Simulation summary

| Compound | Symmetry | Functional | Remark | Result |
|---|---|---|---|---|
| Co3GaGe2 | P6/mmm | r2SCAN meta-GGA | - | maximum on-site magnetic moment 0.92 μB; saturation magnetisation μ_0M_s 0.00 T; unsigned degree of spin polarisation at E_F 0.00 %; min(E_non-FM) − E_FM -19 meV per magnetic atom |
| Sr4V4O11 | R-3m | r2SCAN meta-GGA | the magnetic order is undecided | maximum on-site magnetic moment 1.58 μB; saturation magnetisation μ_0M_s 0.00 T |
| Al7Ta16AsO48 | Fmmm | r2SCAN meta-GGA | - | maximum on-site magnetic moment 0.20 μB; saturation magnetisation μ_0M_s 0.00 T; min(E_non-FM) − E_FM -8 meV per magnetic atom |
| Li4Ce3Ge4 | Immm | r2SCAN+rVV10 | - | maximum on-site magnetic moment 0.90 μB; saturation magnetisation μ_0M_s 0.00 T; unsigned degree of spin polarisation at E_F 0.00 % |